Calculated properties

crystal & symmetry & case & theory & remark & result \\
\hline
HgMg2Se2Te & P3m1 & - & PET-OMat-S (machine-learned potential) & - & volume 30.3 Å³/atom \\
BaCaPb & P4/nmm & (001) surface, 8.4 Å film & GW (G0W0 from r2SCAN) & - & theoretical band gap 0.75 eV \\
FrCdCl3 & P6_3/mmc & S atom occupying a Cl lattice site (S(Cl)), 1 in 18 & DFT-HSE06 & - & theoretical widest gap near the Fermi level 2.476 eV; theoretical gap between filled and empty levels 1.937 eV; net spin moment of the cell 1 μB; largest spin moment on one atom 0.535 μB \\
BaPdGeSi2 & I4mm & As atom occupying a Ge lattice site (As(Ge)), 1 in 5 & DFT-PBEsol & - & density of states within about 0.4 eV of the Fermi level 0.327 states/eV per atom \\
ScPd14Zn & P4/mmm & neutral Pd vacancy (site 4 of 5), 32-atom cell, from the pure elements & SevenNet-0 (machine-learned potential) & - & formation energy 1.04 eV \\
Ni13Al3 & Amm2 & Pb atom occupying an Al lattice site (Pb(Al)) (next to 2 Al and 10 Ni), 1 in 6 & DFT-PBEsol & - & substitution energy 2.82 eV \\
Ba8Cu3Au3Zn2 & Fmm2 & - & TM & - & density of states within about 0.4 eV of the Fermi level 0.792 states/eV per atom \\
Sr3Au4Al2 & C2/m & Ag substituting for Au (3-fold site), 1 in 12 & DFT-r2SCAN & - & substitution energy 1.09 eV \\
MgCu2SnSe4 & I-42m & neutral vacancy on the Sn sublattice (V(Sn)), 32-atom cell, from the pure elements & PBEsol+D3 & doubtful: it includes the strain energy of another functional's geometry & formation energy 3.73 eV \\
Sr9LaPd4In2 & P1 & close pair & PET-MAD-S 1.6 (machine-learned potential) & - & interaction energy of the pair (negative for attraction) 0.047 eV \\
Ag2In3 & C2/m & - & rev-vdW-DF2 & doubtful: it includes the strain energy of another functional's geometry & formation energy 0.02 eV/atom \\
ZrTi2MoGe8 & C222 & - & AM05 & - & density of states within about 0.4 eV of the Fermi level 0.408 states/eV per atom \\
(110)-oriented In3Se2S2 surface & C2/m & 11.1 Å film & DFT-HSE06 & doubtful: it includes the strain energy of another functional's geometry & surface energy 0.34 J/m2 \\
SrZnBiSb & I4/mmm & - & PET-OMat-S (machine-learned potential) & - & volume 29.2 Å³/atom \\
(11-20)-oriented MgCdSSe surface & P3m1 & 8.3 Å film & DFT-r2SCAN & - & ionization potential 6.49 eV \\
ScRu2RhGa4 & R-3m & Si atom occupying a Ga lattice site (Si(Ga)) (next to 6 Ga, 3 Rh, 4 Ru and 1 Sc), 1 in 16 & DFT-r2SCAN & - & lattice constant a 4.251 Å; lattice constant c 22.34 Å; mean distance from the doped site to its 14 nearest neighbours 2.778 Å; change in volume per atom 0.640 % \\